DFT results

Within DD-PBE0 on HSE06 geometries, interstitial Rh in beta-Si3N4 (P63/m) (charge +2, spin 1/2, about Ci symmetry, nucleus: Si with 4 N at 1.72 to 1.80 Å, 3.45 Å from the atom with the most spin, mean of 2 alike) (remark: the isotropic part lacks core polarization) is found to have an A_iso(²⁹Si) of 1.20 MHz and a ²⁹Si anisotropic HFCC A_aniso (A∥ = A_iso + 2A_aniso) of -0.30 MHz. Within PBEsol on HSE06 geometries, vanadium (V, which isn't a vacancy) on Si's site next to interstitial F in 4H-SiC (P63mc) (4H polytype, charge -1, spin 1/2, on the hexagonal site of Si, about Cs symmetry, nucleus: Si with 4 C at 1.89 to 1.91 Å, 3.11 Å from the atom with the most spin, mean of 2 alike) (remark: a mean over unlike nuclei or directions; the isotropic part lacks core polarization) is found to have an A_iso(²⁹Si) of -3.16 MHz and a ²⁹Si anisotropic HFCC A_aniso (A∥ = A_iso + 2A_aniso) of -0.78 MHz.